Calculated properties

We ran r2SCAN+rVV10 on CV2 (space group P-3m1) and found that its density of states within about 0.4 eV of the Fermi level is 0.523 states/eV per atom.

We ran r2SCAN+SOC on V_Ag^× (6-fold site) in AgCl3Cs (space group I4/mmm) (40-atom cell) and found that its density of states within about 0.4 eV of the Fermi level is 0.272 states/eV per atom.

When Ta_Ni^× in NiPd9Ta2 (space group P4/mmm) (48-atom cell) is calculated with DFT (r2SCAN), the density of states within about 0.4 eV of the Fermi level is 0.569 states/eV per atom, the spin polarisation near the Fermi level is -17.24 %, the net spin moment of the cell is 2.971 μB and the largest spin moment on one atom is 0.960 μB.

When V_Cs^× in Br6Cs2Mo (space group Fm-3m) (36-atom cell) is calculated with DFT (r2SCAN), the density of states within about 0.4 eV of the Fermi level is 0.361 states/eV per atom, the spin polarisation near the Fermi level is 99.45 %, the net spin moment of the cell is 7 μB and the largest spin moment on one atom is 1.453 μB.

When Pd substituting for Rh (site 1 of 2) in RhAl2 (space group P-62m) (16.7% Pd) is calculated with DFT (PBEsol), the density of states within about 0.4 eV of the Fermi level is 0.291 states/eV per atom.

We ran SOGGA on Al3Cu2Ga (space group P-4m2) (remark: doubtful) and found that its density of states within about 0.4 eV of the Fermi level is 0.308 states/eV per atom.

When V_Zr^× (6-fold site) in Hf2N4Zr3 (space group P-3m1) (36-atom cell) is calculated with hybrid DFT (HSE06), the density of states within about 0.4 eV of the Fermi level is 0.278 states/eV per atom.

We ran DFT (r2SCAN) on Ni3Ti (space group P63/mmc) and found that its density of states within about 0.4 eV of the Fermi level is 0.384 states/eV per atom.

When Ca2Ir2LaYZn2 (space group C2) is calculated with r2SCAN+SOC, the density of states within about 0.4 eV of the Fermi level is 0.610 states/eV per atom.

When GeIr3 (space group I4/mcm) is calculated with DFT (PBEsol), the density of states within about 0.4 eV of the Fermi level is 0.624 states/eV per atom.

When WPd6Ga (space group P4/mmm) is calculated with r2SCAN-L, the density of states within about 0.4 eV of the Fermi level is 0.670 states/eV per atom.

We ran DFT (PBEsol) on In3Zn2 (space group P63/mmc) and found that its density of states within about 0.4 eV of the Fermi level is 0.370 states/eV per atom.

When Pt5PdTe12 (space group C2/m) is calculated with r2SCAN+rVV10, the density of states within about 0.4 eV of the Fermi level is 0.360 states/eV per atom.

When Pd_Rh in Co2Rh (space group Fd-3m) (1 in 8) is calculated with DFT (LDA), the density of states within about 0.4 eV of the Fermi level is 1.383 states/eV per atom, the net spin moment of the cell is 34.86 μB and the largest spin moment on one atom is 1.774 μB.

We ran vdW-DF2 on Si_Al in Al2C3Ti5 MAX phase (1 in 8) and found that its density of states within about 0.4 eV of the Fermi level is 0.360 states/eV per atom.

We ran AM05 on Mo_Ti in NiAs-type titanium monoselenide (space group P63/mmc) (1 in 18) and found that its density of states within about 0.4 eV of the Fermi level is 0.721 states/eV per atom.